DFT results

Compound	Symmetry	Case	Theory	Remark	Result
Mn2FeCo	I4/mmm	substitutional Re on the Mn site (Re_{Mn}), 1/16 substitution	PBEsol	doubtful	D(E) averaged from about 0.4 eV below to about 0.4 eV above E_F 0.991 states/eV per atom; spin polarisation near the Fermi level -6.80 %; net magnetic moment of the simulation cell (spin only) 1.876 Bohr magnetons; largest atomic spin magnetic moment 2.028 Bohr magnetons
Hf2TiMoN2(010) slab	Amm2	t_film = 3.7 Å	PET-OMAD-S (machine-learned potential)	-	surface formation energy 2.45 J m⁻²
LuBiO4(100) slab	P21/c	t_film = 7.6 Å	PBEsol	-	CBM depth below vacuum 5.08 eV
CaLa2CBi	P4/mmm	neutral C-site vacancy (V_{C}), 30-atom simulation cell, with respect to the elemental phases	r²SCAN	-	energy of formation 1.20 eV
BeSe8	P1	close pair	HSE06+D3(BJ)	doubtful: it includes the strain energy of another functional's geometry	energy change ΔE on forming the pair from isolated defects -0.861 eV
CuInSn(101) slab	P42/mmc	t_film = 3.6 Å	r²SCAN	-	average nearest-neighbor distance 2.686 Å; distance between the top and bottom atomic planes of the slab 1.754 Å; shortest interatomic distance 2.660 Å
CrPt2Ni	I-4m2	substitutional Au on the Ni site (Au_{Ni}), 1/8 substitution	OFR2	-	D(E) averaged from about 0.4 eV below to about 0.4 eV above E_F 1.121 states/eV per atom; net magnetic moment of the simulation cell (spin only) 0.004 Bohr magnetons; largest atomic spin magnetic moment 2.692 Bohr magnetons
BaCaPdAg	C2	-	PBEsol	-	average volume per atom 27.7 A^3/atom